DFT results

r2SCAN gives trigonal Hf₄WSe₆Te₄ [No. 156] a density of states within about 0.4 eV of the Fermi energy of 0.275 states/eV per atom.
r2SCAN+rVV10 gives IrTeF [P3m1] a hole eff. mass (directional harmonic avg.) of 0.379 m_e.